Simulation summary

Task: estimate the PBEsol on HSE06 geometries result for the $\mathrm{O_{N}}$–$\mathrm{v_{Ga}}$ pair in gallium mononitride (GaN) (charge +1, spin 3/2, about Cs symmetry, nucleus: Ga with 4 N at 1.93 to 1.94 Å, 1.94 Å from the atom with the most spin, mean of 2 alike) (remark: a state with opposed spins is lower; the ground state is unsure; the isotropic part lacks core polarization).
Answer: Fermi contact term for ⁶⁹Ga -29.4 MHz and anisotropic part (A∥ − a$_{iso}$)/2 of the ⁶⁹Ga hyperfine interaction 1.07 MHz